First-principles data

| crystal | symmetry | method | lattice parameter a [angstrom] | c-axis lattice parameter [angstrom] |
|---|---|---|---|---|
| In$_{4}$PAsSb$_{2}$ | P$\bar{4}$m2, #115 | r2SCAN | 4.442 | 12.58 |
| Ba$_{2}$YAg$_{3}$Bi$_{4}$ | P$\bar{4}$m2, #115 | r2SCAN | 5.028 | 12.38 |